Simulation summary

amorphous InGaZnO4 of low density (5.24 g/cm³), Zn atom (neighbours O at 1.88, 1.92, 2.03 and 2.16 Å; nearest metal In at 3.09 Å; 3.86 Å from the defect) at an O vacancy (charge +2; the missing O was bonded to 3 In and 1 Zn; nearest metals In at 2.4 Å, In at 2.6 Å, Zn at 2.8 Å, In at 3.2 Å and Zn at 3.3 Å); LAK ΔSCF on r2SCAN geometries (remark: not checked against measurements; a learned potential made the glass; includes a lasting rearrangement of the glass; without the cell's charged background, about 0.2 eV higher per unit of positive charge); core-level Zn 2p binding-energy shift (relative to its element's mean in the defect-free film) -0.75 eV